Calculated properties

- diamond cubic Si, vacancy–Cl complex (V_Si–Cl_i), net spin 1 μB at charge +2 and 0 μB at charge +1: hybrid DFT (HSE06) (remark: may be a broken-symmetry spin state; other motions may carry the capture; such barriers missed their lab check, and real ones can be far lower) non-radiative electron-capture barrier by Marcus theory, starting from charge state +2 2.42 eV
- wurtzite GaN [P6_3mc, No. 186], Cu-on-Ga substitution (Cu_Ga), net spin 2 μB at charge 0 and 1 μB at charge -1: DD-r2SCAN (remark: such barriers missed their lab check, and real ones can be far lower) non-radiative electron-capture barrier by Marcus theory, starting from charge state 0 2.18 eV, Marcus activation energy for hole capture by the defect in charge state -1 0.37 eV
- 4H-SiC, interstitial Rh (Rh_i), net spin 2 μB at charge +1 and 1 μB at charge 0, in a metastable form at charge 0: HISS (remark: the spin is unsure; the carrier changes its orbital on the way; other motions may carry the capture; one vibration describes it poorly; such barriers missed their lab check, and real ones can be far lower) Marcus activation energy for hole capture by the defect in charge state 0 0.11 eV
- low quartz (SiO2), Cd-on-Si substitution (Cd_Si), net spin 4 μB at charge +2 and 3 μB at charge +1, in a metastable form at charge +1: hybrid DFT (HSE06) (remark: the same atoms are lower as another defect; the spin is unsure; the carrier changes its orbital on the way; from an extrapolated curve; such barriers missed their lab check, and real ones can be far lower) Marcus activation energy for hole capture by the defect in charge state +1 0.20 eV
- monoclinic HfO2, Mn-on-Hf substitution (Mn_Hf), net spin 4 μB at charge -1 and 5 μB at charge -2: DD-r2SCAN (remark: other motions may carry the capture; the host also self-traps holes; such barriers missed their lab check, and real ones can be far lower) Marcus activation energy for hole capture by the defect in charge state -2 0.42 eV
- β-Si3N4, C–H complex (C_Si–H_i), net spin 1 μB at charge 0 and 0 μB at charge -1, in a metastable form at charge -1: DD-r2SCAN (remark: one charge is never the lowest (negative U); it has rearranged away from the named sites; other motions may carry the capture; such barriers missed their lab check, and real ones can be far lower) non-radiative electron-capture barrier by Marcus theory, starting from charge state 0 0.10 eV
- m-ZrO2, S-on-O substitution (S_O), on the O site with 3 Zr neighbours at a mean 2.09 Å, net spin 0 μB at charge +6 and 1 μB at charge +5, in a metastable form at charge +6: HISS (remark: it has rearranged away from the named sites; one charge is never the lowest (negative U); an unsure charge correction; other motions may carry the capture; the carrier moves to other atoms on the way, and a lower barrier may exist; one vibration describes it poorly; such barriers missed their lab check, and real ones can be far lower) non-radiative electron-capture barrier by Marcus theory, starting from charge state +6 0.01 eV
- beta-Ga2O3 [C2/m, No. 12], interstitial C (C_i), net spin 0 μB at charge +4 and 1 μB at charge +3: HISS (remark: one charge is never the lowest (negative U); the host also self-traps holes; from an extrapolated curve; such barriers missed their lab check, and real ones can be far lower) Marcus activation energy for hole capture by the defect in charge state +3 0.14 eV